* Zn3Cd2MgS6 (10-10) surface in P31m, no. 157, film thickness 17.6 Å: PBEsol+D3 E_vac − E_VBM 6.10 eV
* CoAuNa4O5 in Cmcm, no. 63, neutral vacancy on the sodium sublattice (V(Na)) (4-fold site), 44-atom supercell: optB88-vdW total spin moment ms of the cell 15 μ_B, largest single-site spin moment (m_max) 2.740 μ_B
* AlRu4Ta2Ti, slab model of the (110) surface, ~9 Å thick, outermost Al replaced by Ga: DFT-PBEsol work function 4.60 eV
* Zr3GeO (1 0 0) surface in Cmcm, no. 63, film thickness 3.5 Å: DFT (LDA) electronic density of states near the Fermi level (within about 0.2 eV) 0.699 states/eV per atom